[LAK on r2SCAN geometries] amorphous In-Ga oxide (In:Ga = 1:1), O atom (neighbours In at 2.04 Å (which has 5 O), In at 2.06 Å (6 O), In at 2.10 Å (5 O); 2.69 Å from the defect) at an O vacancy (charge 0; the missing O was bonded to 3 In and 1 Ga; nearest metals In at 1.7 Å, Ga at 1.8 Å, In at 2.2 Å, In at 2.6 Å and Ga at 3.0 Å) (remark: such values missed their lab check; a learned potential made the glass): ¹⁷O quadrupolar coupling constant C_Q = 3.78 MHz, quadrupole asymmetry parameter η = 0.38
[DD-PBE0 on HSE06 geometries] α-Al2O3 (space group R-3c), Y on Al's site next to a vacancy of O, charge +1, spin 1/2, about C1 symmetry, nucleus: Al with 5 O at 1.75 to 1.97 Å, 3.83 Å from the atom with the most spin (remark: the isotropic part lacks core polarization): ²⁷Al isotropic hyperfine coupling constant = 22.1 MHz, ²⁷Al anisotropic hyperfine constant b (A∥ = a + 2b) = 4.78 MHz
[HSE06 hybrid DFT] monoclinic HfO2 (space group P21/c), pair made of a substitutional La impurity at the Hf site and a substitutional W impurity at the Hf site, charge +2, spin 1/2, about C1 symmetry, nucleus: Hf with 7 O at 2.01 to 2.24 Å, 2.22 Å from the atom with the most spin (remark: the isotropic part lacks core polarization): ¹⁷⁷Hf principal hyperfine coupling constant (smallest in magnitude) = -7.95 MHz, principal component of A(¹⁷⁷Hf) with the second-largest magnitude = -8.13 MHz, ¹⁷⁷Hf HFC principal value A_ii (greatest in magnitude) = -9.34 MHz
[HSE06 on r2SCAN+rVV10 geometries] perovskite BaZrO3 with 2 Sc for Zr and 1 O vacancy in 8 formula units, lowest arrangement found, stress-free, space group P4/mmm (remark: not checked against measurements; its symmetry isn't settled): calculated VBM–CBM gap = 4.27 eV